Task: estimate the PET-OMat-S (machine-learned potential) result for trigonal NbTa2Mo6 [#162].
Answer: bulk modulus B 229 GPa

Q: What does HSE06 give for orthorhombic V5Al [#65]?
A: The bulk modulus B is 186 GPa.

Task: estimate the HSE06 result for cubic Ca3GaO [#221].
Answer: bulk modulus B 53 GPa

Task: estimate the MACE-MPA-0 (machine-learned potential) result for monoclinic BaCaPdO4 [#10].
Answer: bulk modulus B 78 GPa

Q: What does PBEsol give for trigonal SrHfAs2O8 [#164]?
A: The bulk modulus B is 72 GPa.

Task: estimate the SevenNet-0 (machine-learned potential) result for rhombohedral RbYIn2Br6 [#146].
Answer: bulk modulus B 12 GPa

Task: estimate the HISS result for cubic Cu3RhAl4 [#229].
Answer: bulk modulus B 151 GPa

Task: estimate the HSE06 result for monoclinic RbK2TlI4 [#10].
Answer: bulk modulus B 11 GPa